Calculated properties

OH adsorbed on Ir(111) with a precoverage of 6.8 CN nm⁻², slab cell with a surface area of 1.03 nm² / rev-vdW-DF2 (remark: this method missed its lab check on clean surfaces; the layer rearranges into a higher form than its reference, and a lower one may exist; the search may have missed a lower arrangement of the layer) / formation energy (against H2O(g) and H2(g)) 0.40 eV / change in adsorption energy from the clean surface (positive if weaker) 0.20 eV